Calculated properties

## β-ZrF4(100) bearing one additional ZrF4 unit, reaction Zr* + 4 F* + 3 iPrOH(g) → ZrF(OiPr)3(g) + 3 HF(g) at the added Zr atom (originally bonded to 6 F), 1.54 nm² cell
r²SCAN+rVV10 results
remark: this method missed its lab check on which materials etch
energy change of the overall reaction per etched atom: 3.30 eV

## amorphous SiO2 (1.4 free OH per nm²), ligand transfer O* + SiF4 → O-SiF3* + F*, which hands F to a top Si atom (originally bonded to 4 O), 1.45 nm² cell
ωB97M-V//r²SCAN+rVV10 with a CCSD(T) cluster correction results
remark: not checked against measurements; one patch of a glass that a learned potential made; the site is in a strained three-membered ring; the surface is metastable, as it has a lower form
Ea from the adsorbed state: 1.16 eV
transition-state energy vs. reactants at infinite separation: 0.68 eV
energy barrier for the back reaction: 2.52 eV
overall barrier height, max(Ej − Ei) for state j after state i: 1.16 eV

## atomic F on the N-terminated ε-TaN(10-11) surface, 1.2 F atoms/nm², most stable site
rev-vdW-DF2 results
remark: this method missed its lab check on pure metals
F adsorption energy relative to gas-phase HF − ½ H2, negative when exothermic: -2.42 eV

## monoclinic HfO2 (P21/c), In on Hf's site next to S on O's site, charge 0, spin 1/2, on the O site with 3 Hf at a mean 2.08 Å, about C1 symmetry, nucleus: Hf with 6 O at 2.04 to 2.22 Å and 1 S at 2.84 Å, 2.84 Å from the atom with the most spin
PBEsol on HSE06 geometries results
remark: this charge is never the stable one; the isotropic part lacks core polarization
isotropic component of the ¹⁷⁷Hf hyperfine tensor: 9.73 MHz
¹⁷⁷Hf dipolar HFC A_dip (A∥ = A_iso + 2A_dip): 3.66 MHz

## the aqueous equilibrium [Sn(C2O4)(H2O)2] + C2O4²⁻ ⇌ [Sn(C2O4)2]²⁻ + 2 H2O, ligand, in any protonation state: oxalate
r²SCAN-D4/SMD//B3LYP-D4 with 12 explicit outer waters results
remark: the same calculation in ωB97M-V/SMD missed its lab check; the method's mean absolute error on like measurements is 2.9 log units
log10 of the complex formation constant at 25 °C: 8.6

## LaF3(0001), ligand transfer F* + B(CH3)3 → CH3* + BF(CH3)2, which hands CH3 to a top La atom (originally bonded to 9 F), 1.33 nm² cell
HSE06-D3(BJ)//r²SCAN+rVV10 results
remark: not checked against measurements
energy of adsorption before the reaction step (negative if bound): -0.76 eV
net reaction energy including product desorption, relative to the separated reactants: 1.35 eV
energy of reaction from the isolated reactants to the adsorbed products, without desorption: 0.83 eV
ΔE_des of the gaseous product: 0.52 eV

## CH3O on ruthenium(10-15) with a Me-amd precoverage of 2.4 per nm², 1.69 nm² cell, Me-amd: N,N'-dimethylacetamidinate
rev-vdW-DF2 results
remark: this method missed its lab check on clean surfaces; the clean surface's cell may differ in width
change in adsorption energy relative to the clean surface (positive = weaker binding): 0.55 eV

## wurtzite AlN (P6_3mc, No. 186), Ca_Al-Zr_Al associate, charge -1, spin 1/2, about Cs symmetry, nucleus: Zr with 5 N at 2.07 to 2.73 Å, part of the defect and with the most spin
PBEsol on HSE06 geometries results
N↑ − N↓ in the atom's Voronoi cell: 0.440 electrons

## CuAl2 (I4/mcm, No. 140), Mn_Cu-N_i pair, θ phase structure, 96-site supercell, 2.98 Å apart, sharing 2 host neighbours, N beside 4 Al
PBEsol on rescaled r²SCAN geometries results
remark: not checked against measurements; the functionals find different magnetic states; may not be converged with the k-mesh
binding energy Eb (positive values indicate an attractive interaction): -0.136 eV

## a single Ti adatom on Fe(100)
r²SCAN+rVV10 results
remark: this method missed its lab check on metal adatoms; functionals disagree on its spin
adsorption energy referenced to the isolated gas-phase atom (negative if bound): -4.555 eV

## 4H-SiC, As_Si-Mg_Si associate, 4H polytype, charge +1, spin 1, on the hexagonal site of Si and the quasi-cubic site of Si, about Cs symmetry, nucleus: As with 4 C at 1.87 to 1.94 Å, part of the defect, 5.0 Å from the atom with the most spin
PBEsol on HSE06 geometries results
remark: the isotropic part lacks core polarization; in a test radical the isotropic part was over 25% off the all-electron value
A_iso(⁷⁵As): 0.28 MHz
axial hyperfine interaction parameter b for ⁷⁵As (where A∥ = a + 2b): 0.61 MHz

## In2O3 in the amorphous phase, O atom (bonded to 4 In; 2.81 Å from the defect) at interstitial H (charge -1; as a hydroxyl; nearest metals In at 2.5 Å, In at 2.6 Å, In at 2.8 Å, In at 2.8 Å and In at 3.0 Å)
HSE06 on r²SCAN geometries results
remark: such values missed their lab check; a learned potential made the glass; it may ionize in a larger cell; metals trap two of the electrons, and in HSE06 such forms are almost never as stable as charge +1; includes a lasting rearrangement of the glass
oxygen-17 quadrupolar coupling C_Q: 1.66 MHz

## Ia-3 phase of In2O3 with boron incorporated at 3.12% of its indium sites (9.5×10²⁰ dopants per cm³), periodic array of neutral dopants, site beside 6 O, at the undoped r2SCAN lattice, site symmetry 1, no spin-orbit coupling
HSE06 on r²SCAN geometries results
remark: not checked against measurements; another form is close in energy, and other methods may prefer it
number of mobile carriers per dopant in the bands of the host: 0.00

## uncovered (0001) surface of the hexagonal phase of La2O3, ordered monolayer of the thiol C12H26S (R-SH → RS* + H*, R = dodecyl, H* on a surface anion), 2.99 molecules per nm², 2 per cell
BEEF-vdW on rev-vdW-DF2 geometries results
remark: this kind of calculation missed its lab check; such changes were mostly too negative; includes a rearrangement of the surface
ΔΦ (vacuum level shift, no band bending): -0.02 eV

## Si at the Σ3 STGB (boundary plane (111), tilt axis [1-10]) in bcc W, interstitial, 2.87 solute atoms per nm²
PBEsol + Landauer transport results
remark: the same calculation in r2SCAN missed its lab check on pure metals' clean boundaries; may not be converged
ΔRA relative to the clean boundary: -0.12 fΩ m²
Sharvin-corrected specific resistance: 1.30 fΩ m²
mean electron reflection probability: 54.7 %
specific Landauer conductance (per unit area): 0.4217 ×10¹⁵ S/m²

## O₂Si≡Si• centre near the SiO2/Si(110) interface, 1.4 Å into the amorphous SiO2 from interface 1, total charge 0, reaction: Si-H + NH3 → Si-NH2 + H2
r2SCAN results
remark: one path at one site in one model; an end point may not be fully relaxed; the path dips below its start; not checked against measurements
energy of reaction (final minus initial state): -1.24 eV